DFT results

compound  space group  case  method  remark  result
clean Rh(111) surface  -  C atom (bonded to 2 C and 2 Co) of intact adsorbed dicobalt hexacarbonyl tert-butylacetylene, adsorbate coverage of 1.01 per nm²  PBEsol ΔSCF on r2SCAN+rVV10 geometries  its lab check passed, but had no case like this; at best metastable, as a reacted form is lower  core-level C 1s binding energy (from the Fermi level, calibrated to one measured line) 283.93 eV
gaseous SnMe3(NSi2H6)  -  name: (disilylamido)trimethyltin  binary-encounter-Bethe (BEB) theory on Hartree-Fock orbitals with an ωB97M-V threshold  not checked against measurements  peak total electron-impact ionization cross section 22.4 Å²; electron energy at the peak of the ionization cross section 68 eV
cluster of 6 Ni atoms on the clean Ti termination of TiN(111)  -  adsorbed without reacting with the surface  r2SCAN+rVV10  this method missed its lab check; the slab's magnetism may be an artefact  energy of the heaped or upright form less the flat-lying form 1.87 eV
H-transfer step from adsorbed CH3CH2CH to the Mo(110) surface, CH3CH2CH* → CH3CH2C* + H*  -  -  optB88-vdW//rev-vdW-DF2  the same calculation in rev-vdW-DF2 missed its lab check  activation barrier from the adsorbed reactant 0.19 eV
bare Cu(111)  -  reaction PhNMe2 → C8H10N* + H* (by C-H scission; PhNMe2 = N,N-dimethylaniline), 0.88 nm² cell, gas at 10 Pa  transition-state theory on rev-vdW-DF2//r2SCAN+rVV10  this method missed its lab check on sticking probabilities  Arrhenius activation energy of the reaction from the adsorbed state (250 °C) 0.97 eV; log10 of the rate constant of the reaction from the adsorbed state in s⁻¹ (250 °C) 3.1; log10 of the reverse rate constant in s⁻¹ (250 °C) 8.7; log10 of the reaction probability per collision (250 °C) -5.7
Al adatom on the Al termination of I4/mmm-Al4Ca(101)  -  unreconstructed surface, lowest-energy termination  PBEsol  not checked against measurements; this ideal face wouldn't be stable in equilibrium  effective formation energy (against the bulk, stoichiometric crystal at 300 °C) -0.28 eV
bare RuAl(110) surface  -  surface Al atom (bonded to 8 Ru and 6 Al; 2.1 Å below the surface's top heavy atom; one of 8 alike)  PBEsol ΔSCF on r2SCAN+rVV10 geometries  its lab check passed, but had no case like this; its calibration, in a metal, may not carry over  core-level Al 2p3/2 binding energy (from the Fermi level, calibrated to one measured line) 71.75 eV
solid Nb(C5H15N2Si)2(NHtBu)(NtBu) (C5H15N2Si has SMILES CN(C)[N-][Si](C)(C)C)  -  molecular crystal, SG P21/c, 4 f.u./primitive cell, disordered structure treated as ordered  r2SCAN+rVV10//rev-vdW-DF2  the same calculation in rev-vdW-DF2 missed its lab check on differences between like compounds  static sublimation energy (no vibrations) 132.9 kJ/mol; sublimation enthalpy at 298 K (estimated as the static energy minus 2RT) 128.0 kJ/mol
decomposition step of surface-bound cyclic CCHCHCHCH to cyclic CCCHCHCH plus adsorbed H on Al/Co-terminated CoAl(110)  -  -  harmonic transition-state theory on rev-vdW-DF2  this method missed its lab check on barriers  log10 of the forward rate constant in s⁻¹ (200 °C) 9.9; log10 of the forward rate constant in s⁻¹ (300 °C) 10.5; log10 of the forward rate constant in s⁻¹ (400 °C) 10.9; log10 of the backward rate constant in s⁻¹ (300 °C, per site at unit coverages) 5.1
gas-phase ion-pair formation e⁻ + ZnMe(OSiH3) → Zn(OSiH3)⁻ + CH3⁺ + e⁻  -  -  B2GP-PLYP-D3(BJ)//ωB97X-D3(BJ)  not checked against measurements  thermochemical threshold energy at 0 K 10.95 eV
amorphous phase of In-Ga-Zn-O with 5:1:6 cation stoichiometry  -  O atom (bonded to 2 In and 2 Zn; 2.89 Å from the defect) at interstitial H (charge -1; as a hydroxyl; nearest metals Zn at 2.4 Å, Zn at 2.5 Å, In at 2.7 Å, Zn at 2.9 Å and Zn at 3.3 Å)  r2SCAN  not checked against measurements; a learned potential made the glass; it may ionize in a larger cell; metals trap two of the electrons, and in HSE06 such forms are almost never as stable as charge +1; without the cell's charged background, about 0.2 eV higher per unit of positive charge; with the core hole its sign may differ  initial-state O 1s binding-energy shift (relative to its element's mean in the defect-free film) 0.53 eV; initial-state O 1s binding-energy shift (relative to the same atom without the defect) -0.16 eV
aqueous cleavage of the Si-O bond of Si(OSi(OH)3)2(OH)-OSi(OH)3 (a cluster model of SiO2) by acid hydrolysis with H3O⁺  -  3 additional explicit water molecules, 1 M etchant, direct pathway without an adduct, not the lowest path found  LC-ωPBE-D3(BJ)/SMD//B3LYP-D4  this method missed its lab check; probably too high, as the hydronium must stay beside the bond  Gibbs energy barrier at 25 °C (largest rise from the reactants or any minimum reached first) 101.5 kJ/mol
cubic AlIn3As4  P-43m  point defect Fe_Al, chemically ordered alloy  r2SCAN+rVV10 with HSE06 band edges  spin-orbit coupling matters here, and is left out; less sure for a partly filled d or f shell; this method missed its lab check  transition level above valence band (0/-1) 0.84 eV; transition level below conduction band (0/-1) 0.20 eV
cubic TiC  Fm-3m  Ni diffusing by the vacancy mechanism, replacing carbon, with a carbon-site vacancy as its partner  r2SCAN  this method missed its lab check  activation energy of diffusion at a fixed vacancy concentration 2.15 eV
CoSi2(111) (bare, Si-Co-Si termination)  -  Cl atom (in Cl3Ta; bonded to Ta, and to Si of the surface) of reacted TaCl5 (split into Cl3Ta (on Co and Si), Cl (on Si) and Cl (on Co and Si)), adsorbate coverage of 0.91 per nm²  PBEsol ΔSCF on r2SCAN+rVV10 geometries  its lab check passed, but had no case like this; other products may be lower  core-level Cl 2p3/2 binding energy (from the Fermi level, calibrated to one measured line) 198.68 eV
gas-phase reaction of Ni(CO)3 with H2 giving the oxidative-addition product NiH2(CO)3  -  -  transition-state theory with Eckart tunneling on PBE0-D3(BJ)//ωB97X-D3(BJ)  the same calculation in ωB97M-V missed its lab check on rates; may be far slower at low pressure  log10 of the rate constant in cm³ molecule⁻¹ s⁻¹ (100 °C, high-pressure limit) -32.2; log10 of the rate constant in cm³ molecule⁻¹ s⁻¹ (200 °C, high-pressure limit) -27.9; log10 of the rate constant in cm³ molecule⁻¹ s⁻¹ (300 °C, high-pressure limit) -25.0; log10 of the rate constant in cm³ molecule⁻¹ s⁻¹ (400 °C, high-pressure limit) -23.0
cubic Ag  Fm-3m  isolated [110] nanowire with a diameter of 0.55 nm, made, 4 atoms/cell  r2SCAN  -  share of the bulk's bonds lost in the ideal cut (bonds of up to 3.48 Å) 46 %; share of undercoordinated atoms in the ideal cut 100 %
La,Ce-codoped polar orthorhombic (Pca2_1) ZrO2 with La on 6.25% and Ce on 3.12% of the cation sites and compensating vacancies on 1.56% of the O sites  -  no applied stress, random alloy modelled by one Zr29La2CeO63 SQS, single-domain, axis convention: 1 the longest axis, 3 parallel to P on the fluorite-referenced branch  r2SCAN+rVV10  -  clamped-ion piezoelectric constant e33 0.59 C/m²; internal-strain part of the piezoelectric constant e33 -2.27 C/m²; clamped-ion elastic constant C33 408 GPa
gaseous IrH2Cl⁺  -  doublet, cation of: chlorodihydridoiridium  ωB97X-D3(BJ)  -  harmonic wavenumber (mode 1 of 6 in ascending order) 498 cm-1; harmonic wavenumber (mode 2 of 6 in ascending order) 592 cm-1; harmonic wavenumber (mode 3 of 6 in ascending order) 635 cm-1; harmonic wavenumber (mode 4 of 6 in ascending order) 783 cm-1; harmonic wavenumber (mode 5 of 6 in ascending order) 2454 cm-1; harmonic wavenumber (mode 6 of 6 in ascending order) 2496 cm-1
hydroxylated (-111) surface of monoclinic HfO2 with 2.3 terminal and 2.3 bridging OH groups per nm²  -  surface Hf atom (bonded to 6 O, and to F of the adsorbate; 1.6 Å below the adsorbate-free surface's top heavy atom; one of 2 alike) beside intact adsorbed ClF3, adsorbate coverage of 0.76 per nm²  r2SCAN ΔSCF on r2SCAN+rVV10 geometries  its lab check passed, but had no case like this; partly dissociated, with a bond stretched by over 18%; at best metastable, as a reacted form is lower; less sure for a transition metal in a compound  core-level Hf 4f7/2 binding-energy shift (relative to the substrate's own line) 0.24 eV; initial-state part of the Hf 4f7/2 shift (relative to the substrate's own line) 0.05 eV; final-state (screening) part of the Hf 4f7/2 shift (relative to the substrate's own line) 0.19 eV
lone Ru adatom at a B step of Ru(0001) whose edge carries Bi in every third site, the step having a triangular microfacet  -  -  PBEsol  the adatom is metastable, as it's lower once it enters or rearranges the surface; functionals disagree on its spin; the added element's arrangement is assumed  energy at the step's foot relative to the terrace -0.657 eV
diamond-cubic Ge  -  point defect Ta_Ge, charge state -1, 2 unpaired electrons  PBEsol  from a small supercell, whose images affect the defect strongly  distance from Ta to Ge (the 4 nearest Ge) 2.51 Å
RuO3(OH) adsorbed on Ru/Si-terminated CsCl-type RuSi(110)  -  -  RPBE//rev-vdW-DF2  the same calculation in rev-vdW-DF2 missed its lab check  formation energy (against Ru(s), H2O(g) and H2(g)) 2.17 eV
quartz (SiO2)  P3_221  point defect B_i, charge +1, C1 symmetry, local vibrational mode: the highest of 3  r2SCAN  the structure may be metastable in r2SCAN  share of the mode's kinetic energy (on the defect's B) 0.64; share of the mode's kinetic energy (on an O 1.30 Å from the defect's B) 0.25; share of the mode's kinetic energy (on an O 1.31 Å from the defect's B) 0.09; angle of the motion from the c axis (for the defect's B) 55 degrees
reaction LaCl3(AsH3)(g) + e⁻ → LaCl3(g) + AsH3⁺(g) + 2e⁻  -  -  ωB97M-V//ωB97X-D3(BJ)  not checked against measurements  thermochemical threshold energy at 0 K 10.27 eV
Nb-doped 2H-WS2 (P63/mmc) with 4.17% of W sites substituted (7.7×10²⁰ cm⁻³)  -  layered bulk, neutral dopants in a periodic supercell, undoped r2SCAN+rVV10 lattice parameters, without SOC  TASK on r2SCAN+rVV10 geometries  not checked against measurements  dopant scattering potential for holes (rms matrix element times cell volume, between states 0.66 Å⁻¹ apart and 0.67 eV from the band edge) 89 eV Å³
Al,Ga-codoped polar orthorhombic (Pca2_1) Hf0.5Zr0.5O2 with Al on 3.12% and Ga on 3.12% of the cation sites and compensating vacancies on 1.56% of the O sites  -  stress-free, single Hf15Zr15AlGaO63 special quasirandom structure, collective polarization reversal through the Pbcm intermediate with oxygen crossing the cation planes  r2SCAN+rVV10  this method missed its lab check; real films switch at far lower fields  intrinsic coercive field from the path's steepest slope (forward) 16.3 MV/cm; intrinsic coercive field from the path's steepest slope (backward) 14.7 MV/cm
polar orthorhombic (Pca21) HfO2 with Al on 3.12% of the cation sites and F on 1.56% of the anion sites  -  stress-free, single Hf31AlO63F special quasirandom structure, collective polarization reversal through the Pbcm intermediate with oxygen crossing the cation planes  r2SCAN  the same calculation in r2SCAN+rVV10 missed its lab check; real films switch at far lower fields  intrinsic coercive field from the path's steepest slope (forward) 16.2 MV/cm; intrinsic coercive field from the path's steepest slope (backward) 16.2 MV/cm
H-covered Si0.5Ge0.5(001) 2×1 surface, epitaxially strained by −2.0% to match Si  -  reaction Ge2H6(g) + H* → GeH3* + GeH4(g) (exchange with a surface group; the molecule's Ge atom gives one of its own H atoms to the leaving group, and takes the surface's) at a surface Si atom, A = 2.36 nm² per surface cell  transition-state theory on ωB97M-V//r2SCAN+rVV10  not checked against measurements; a lower path may exist; one random arrangement of the alloy  log10 of the rate constant of crossing the barrier in s⁻¹ (from the adsorbed state, 800 °C) 4.5; log10 of the rate constant of crossing the barrier in s⁻¹ (from the adsorbed state, 1000 °C) 5.9
a-Si3N4 with 4.3 NH2/nm² and 4.3 NH/nm²  -  reaction [C2H3O2]* + Mo(MeCp)(CO)2(NO) → [C2H3O2]Mo(MeCp)(CO)(NO)* + CO (Mo(MeCp)(CO)2(NO) = dicarbonyl(methylcyclopentadienyl)(nitrosyl)molybdenum) at a full inhibitor layer of acetic acid (bound by AcOH + NH2* → C2H3O2* + NH3; 4.3 per nm²), A = 1.16 nm² per cell  rev-vdW-DF2//r2SCAN+rVV10  not checked against measurements; an unconfirmed saddle; its edge-sharing tetrahedra may be unusually reactive; one patch of a glass that a learned potential made; the slab has a lower form  transition-state energy (relative to the separated reactants) 1.16 eV; activation barrier (from the adsorbed state) 1.91 eV
sinoite (Si2N2O)  -  (V_O–C_N) defect complex, charge 0, spin 1/2, about C1 symmetry, nucleus: Si with 3 N at 1.74 to 1.76 Å, 3.9 Å from the atom with the most spin  HSE06  the isotropic part lacks core polarization  principal ²⁹Si hyperfine value (smallest in size) -30.2 MHz; principal ²⁹Si hyperfine value (middle in size) -30.4 MHz; principal ²⁹Si hyperfine value (largest in size) -38.3 MHz
CHOH(ads) → COH(ads) + H(ads) on hexagonal MoSi2(10-11) (Si termination)  -  -  optB88-vdW//rev-vdW-DF2  not checked against measurements  reaction energy (each species adsorbed separately) 0.09 eV